{"formula": "Bi7As9O23", "sg": "P1", "xc": "r²SCAN+rVV10", "computed least direct gap [eV]": 2.29}
{"formula": "CdSiN2", "sg": "Pna21", "xc": "HSE", "computed least direct gap [eV]": 3.39}
{"formula": "Cs7AsTe2", "sg": "Cm", "xc": "HSE", "computed least direct gap [eV]": 0.97, "computed band gap with spin-orbit coupling [eV]": 0.95}
{"formula": "ordered W0.5Mo0.5Te2", "sg": "Pmmn", "xc": "HSE", "computed least direct gap [eV]": 1.43, "computed band gap with spin-orbit coupling [eV]": 1.09}
{"formula": "copper divanadate", "sg": "Cmcm", "xc": "r²SCAN+U+rVV10", "computed least direct gap [eV]": 1.85}
{"formula": "yttrium vanadium sulfide YV6S8", "sg": "P2/m", "xc": "r²SCAN", "computed least direct gap [eV]": 0.39}
{"formula": "wurtz-stannite Ag2CdGeSe4", "xc": "HSE", "computed least direct gap [eV]": 0.97}
{"formula": "potassium gold titanium telluride K2Au2TiTe4", "sg": "P42/mcm", "xc": "HSE", "computed least direct gap [eV]": 1.47}
{"formula": "BeAl2SiO6", "sg": "Cmce", "xc": "r²SCAN", "computed least direct gap [eV]": 6.92}
{"formula": "strontium bismuth oxide Sr4Bi2O9", "sg": "P21/c", "xc": "HSE", "computed least direct gap [eV]": 2.15, "computed band gap with spin-orbit coupling [eV]": 2.15}
{"formula": "indium mononitride", "sg": "P42/mnm", "experiment": "InN (P63mc): band gap = 0.67 eV, band gap = 0.67 eV (direct)", "xc": "HSE", "computed least direct gap [eV]": 0.82, "computed band gap with spin-orbit coupling [eV]": 0.82}
{"formula": "silver vanadium trioxide", "sg": "Cmcm", "xc": "HSE", "computed least direct gap [eV]": 3.27, "computed band gap with spin-orbit coupling [eV]": 3.16}
{"formula": "ordered Cd0.5Zn0.5GeAs2", "sg": "I-4", "case": "spin-paired calculation", "xc": "HSE", "computed least direct gap [eV]": 0.68, "density [g/cm³]": 5.38}
{"formula": "Cu3OCl", "sg": "Cmme", "xc": "HSE", "computed least direct gap [eV]": 2.21}
{"formula": "BiZnInOF6", "sg": "P21/c", "xc": "HSE", "computed least direct gap [eV]": 3.49, "computed band gap with spin-orbit coupling [eV]": 3.43}
{"formula": "Sr3Al3TaSi2O14", "sg": "P321", "xc": "HSE", "computed least direct gap [eV]": 6.47, "density [g/cm³]": 4.54, "energy above competing phases [meV/atom]": -9}
{"formula": "Zn2GaSbN4", "sg": "Pna21", "xc": "HSE", "computed least direct gap [eV]": 1.91}
{"formula": "CaLa5Si12ON21", "sg": "P1", "xc": "HSE", "computed least direct gap [eV]": 4.43, "density [g/cm³]": 4.61, "energy above competing phases [meV/atom]": 21}
{"formula": "β-bismuth orthoarsenate", "experiment": "density = 7.64 g/cm³ (tetrarooseveltite, scheelite type, from X-ray cell)", "xc": "HSE", "computed least direct gap [eV]": 4.59, "computed band gap with spin-orbit coupling [eV]": 3.86, "density [g/cm³]": 7.63, "energy above competing phases [meV/atom]": 17}
{"formula": "BeGeP2", "sg": "Pna21", "xc": "HSE", "computed least direct gap [eV]": 1.75, "computed band gap with spin-orbit coupling [eV]": 1.43, "density [g/cm³]": 3.43, "energy above competing phases [meV/atom]": 12}
{"formula": "Sn2GeO6", "sg": "Pbcn", "xc": "HSE", "computed least direct gap [eV]": 3.41, "computed band gap with spin-orbit coupling [eV]": 3.39}
{"formula": "Mg2NBr", "sg": "Pna21", "xc": "HSE", "computed least direct gap [eV]": 3.19, "computed band gap with spin-orbit coupling [eV]": 3.16}
{"formula": "Mg2Pt3O6(OH)4", "sg": "R-3", "xc": "HSE", "computed least direct gap [eV]": 3.63}
{"formula": "MgIn4ON4", "sg": "Cmc21", "xc": "HSE", "computed least direct gap [eV]": 0.96, "computed band gap with spin-orbit coupling [eV]": 0.97}
{"formula": "LiGeSi3As4", "sg": "C2/m", "xc": "HSE", "computed least direct gap [eV]": 1.51}
{"formula": "Be2B2O5", "sg": "C2", "xc": "HSE", "computed least direct gap [eV]": 8.54, "density [g/cm³]": 3.23, "energy above competing phases [meV/atom]": 113}
{"formula": "CaBi2O(BO3)2", "sg": "Pnma", "xc": "HSE", "computed least direct gap [eV]": 4.38}
{"formula": "Ba2SnP2Te", "sg": "Pnma", "xc": "HSE", "computed least direct gap [eV]": 0.76, "computed band gap with spin-orbit coupling [eV]": 0.76}
{"formula": "K3SbO", "sg": "Cm", "xc": "HSE", "computed least direct gap [eV]": 1.67, "computed band gap with spin-orbit coupling [eV]": 1.54}
{"formula": "Ga2Si2O7", "sg": "C2/c", "xc": "HSE", "computed least direct gap [eV]": 5.98, "computed band gap with spin-orbit coupling [eV]": 5.98}
{"formula": "AgMgZnAlTe4", "sg": "I-4", "xc": "HSE", "computed least direct gap [eV]": 2.40, "computed band gap with spin-orbit coupling [eV]": 2.14}
{"formula": "ytterbium scandium tantalum oxide Yb2ScTaO6", "sg": "R3", "xc": "r²SCAN", "computed least direct gap [eV]": 0.58}